Calculated properties

Task: estimate the r2SCAN meta-GGA result for MgHgTe2 in P3m1.
Answer: frequency of the lowest Γ-point optical mode (negative values denote imaginary frequencies) 18.21 cm⁻¹

Q: What does r2SCAN meta-GGA give for yttrium germanide (YGe₃) in Cmcm, #63 ((010)-plane biaxial strain: +1.6%)?
A: The frequency of the lowest Γ-point optical mode (negative values denote imaginary frequencies) is 33.48 cm⁻¹.